First-principles data

Task: estimate the Boltzmann equation in PET-MAD, on a structure that the potential relaxed and DFT didn't result for BeGa2O4 in I-42d (temperature: 300).
Answer: share of the lattice thermal conductivity that is tunnelling between modes at 300 K by the Boltzmann equation in a learned potential 1.49 %, share of the heat-carrying phonons' scattering that is by four-phonon collisions at 300 K by the Boltzmann equation in a learned potential 4.7 %, free path beyond which half of the heat is carried at 300 K by the Boltzmann equation in a learned potential 80.7 nm, lattice thermal conductivity along a at 300 K by the Boltzmann equation in a learned potential 22.88 W/(m K), lattice thermal conductivity along b at 300 K by the Boltzmann equation in a learned potential 22.88 W/(m K) and lattice thermal conductivity along c at 300 K by the Boltzmann equation in a learned potential 25.84 W/(m K)

Task: estimate the r2SCAN+U+rVV10 result for CuGaCl4 in P-42c.
Answer: magnetic moment 0.0 μB per atom

Q: What does HSE06, on the structure from r2SCAN+rVV10, of the electrons alone, at long wavelengths give for Tl2SeO3 in P-3m1?
A: The birefringence in HSE06 is 0.001 and the refractive index in HSE06 is 2.062.

Q: What does r2SCAN+rVV10 give for the (001) surface of Sr14Ge11N6 in Pmmn (another cut)?
A: The surface energy is 0.8 J/m².

Task: estimate the HSE06 result for Mg2TiS4 in Imma.
Answer: least vertical distance from the electrons' band to the next, near its edge, in HSE06, up to 5 eV 0.47 eV and limited density-of-states mass of the electrons in HSE06 0.74 mₑ

Task: estimate the r²SCAN result for Rb2AgGaAs2 in Ibam.
Answer: electronic permittivity by r2SCAN 8.56

Q: What does r²SCAN give for ScMo2 in P6_3/mmc?
A: The density is 7.25 g/cm³, the energy above competing phases is 37 meV/atom, the cohesive energy is 5.06 eV/atom and the states at Fermi level is 1.07 per eV per atom.

Task: estimate the r²SCAN result for Li2HfWN4 in Pc.
Answer: formation energy -1.1 eV per atom

Task: estimate the Boltzmann equation in PET-MAD, on a structure that the potential relaxed and DFT didn't result for Zn3WN4 in Pmn21 (temperature: 300).
Answer: share of the lattice thermal conductivity that is tunnelling between modes at 300 K by the Boltzmann equation in a learned potential 0.40 %, share of the heat-carrying phonons' scattering that is by four-phonon collisions at 300 K by the Boltzmann equation in a learned potential 8.6 %, free path beyond which half of the heat is carried at 300 K by the Boltzmann equation in a learned potential 250.0 nm, lattice thermal conductivity along a at 300 K by the Boltzmann equation in a learned potential 45.50 W/(m K), lattice thermal conductivity along b at 300 K by the Boltzmann equation in a learned potential 41.27 W/(m K) and lattice thermal conductivity along c at 300 K by the Boltzmann equation in a learned potential 46.66 W/(m K)

Task: estimate the r²SCAN result for MgPdO3 in R-3.
Answer: magnetic moment 0.0 μB per atom

Task: estimate the r2SCAN+rVV10 result for MgZnGe2As4 in I-4.
Answer: magnetic moment 0.0 μB per atom

Task: estimate the r²SCAN result for BaPt3Si in P4mm.
Answer: resistivity at 300 K of a square wire 8 nm wide in r2SCAN 42.6 μΩ cm

Q: What does r²SCAN give for HfTaW3Re in R3m?
A: The shear modulus is 96 GPa and the Young's modulus is 257 GPa.

Q: What does r²SCAN give for NaTaTe2 (10-13) in P6_3/mmc (remark: may be polar)?
A: The surface energy is 0.4 J/m².

Task: estimate the HSE06 result for Tl2PdAs4Se8 in Cm.
Answer: theoretical band gap 1.6 eV

Task: estimate the r2SCAN+U result for ErCuO2 in P2/c.
Answer: density 7.78 g/cm³ and energy above competing phases 34 meV/atom